DFT results

compound; space group; method; result
Cs2TeF6 (111) surface; Fm-3m, cubic; band alignment in G0W0 (on r2SCAN's bands); "ionisation energy of the most stable surface (G₀W₀) 7.36 eV; EA (G0W0) -0.11 eV"
CuInPb2; P4/nmm; DFT-r2SCAN; net spin moment 0.00 μB per atom